{"compound": "anatase (titania)", "system": "nitrogen-for-oxygen substitution, charge 0, spin 1/2, about C2v symmetry, nucleus: Ti with 5 O at 1.92 to 2.00 Å and 1 N at 1.98 Å, 1.98 Å from the atom with the most spin, mean of 2 alike", "method": "hybrid DFT (HSE06)", "remark": "this charge is never the stable one", "principal value of A(⁴⁷Ti) with the smallest magnitude [MHz]": 3.77, "intermediate-magnitude principal value of the ⁴⁷Ti hyperfine tensor [MHz]": 4.02, "principal titanium-47 hyperfine parameter of greatest magnitude [MHz]": 4.54, "core spin-polarisation contribution to the ⁴⁷Ti Fermi contact term [MHz]": -1.38}
{"compound": "tetragonal SrTiO3", "space_group": "I4/mcm", "system": "vacancy of Ti, charge -3, spin 1/2, about C1 symmetry, nucleus: Ti with 6 O at 1.86 to 2.06 Å, 1.94 Å from the atom with the most spin", "method": "hybrid DFT (HSE06)", "remark": "this charge is never the stable one; some of the distortion may be the host's own", "principal value of A(⁴⁷Ti) with the smallest magnitude [MHz]": 3.03, "intermediate-magnitude principal value of the ⁴⁷Ti hyperfine tensor [MHz]": 4.08, "principal titanium-47 hyperfine parameter of greatest magnitude [MHz]": 4.79, "core spin-polarisation contribution to the ⁴⁷Ti Fermi contact term [MHz]": -1.94}
{"compound": "Si (silicon)", "system": "titanium at a substitutional site, charge -1, spin 1/2, about D2d symmetry, nucleus: Ti with 4 Si at 2.50 Å, part of the defect and with the most spin", "method": "hybrid DFT (HSE06)", "remark": "transition-metal guests' couplings missed their lab check; sensitive to the k-mesh; much of the isotropic part may be the PAW potential's error; the orbital term is left out, and may be large", "principal value of A(⁴⁷Ti) with the smallest magnitude [MHz]": 5.65, "intermediate-magnitude principal value of the ⁴⁷Ti hyperfine tensor [MHz]": 5.65, "principal titanium-47 hyperfine parameter of greatest magnitude [MHz]": 39.4, "core spin-polarisation contribution to the ⁴⁷Ti Fermi contact term [MHz]": 46.0}
{"compound": "HfZrO4 (HZO)", "space_group": "Pc", "system": "titanium-for-hafnium substitution, polar orthorhombic phase, Hf and Zr in alternate (001) planes, charge +1, spin 1/2, about C1 symmetry, nucleus: Ti with 7 O at 1.89 to 2.30 Å, part of the defect, 2.14 Å from the atom with the most spin", "method": "hybrid DFT (HSE06)", "remark": "transition-metal guests' couplings missed their lab check; a lower, rearranged state exists; much of the isotropic part may be the PAW potential's error; the orbital term is left out, and may be large", "principal value of A(⁴⁷Ti) with the smallest magnitude [MHz]": 2.85, "intermediate-magnitude principal value of the ⁴⁷Ti hyperfine tensor [MHz]": 3.46, "principal titanium-47 hyperfine parameter of greatest magnitude [MHz]": 3.89, "core spin-polarisation contribution to the ⁴⁷Ti Fermi contact term [MHz]": -2.11}
{"compound": "beta-silicon nitride", "system": "titanium–vacancy complex (Ti_Si–V_N), charge 0, spin 1/2, on the N site with 3 Si at a mean 1.73 Å, about Cs symmetry, nucleus: Ti with 4 N at 1.91 to 2.75 Å, part of the defect and with the most spin", "method": "hybrid DFT (HSE06)", "remark": "transition-metal guests' couplings missed their lab check; much of the isotropic part may be the PAW potential's error; the orbital term is left out, and may be large", "principal value of A(⁴⁷Ti) with the smallest magnitude [MHz]": 0.80, "intermediate-magnitude principal value of the ⁴⁷Ti hyperfine tensor [MHz]": 20.1, "principal titanium-47 hyperfine parameter of greatest magnitude [MHz]": 37.4, "core spin-polarisation contribution to the ⁴⁷Ti Fermi contact term [MHz]": 35.2}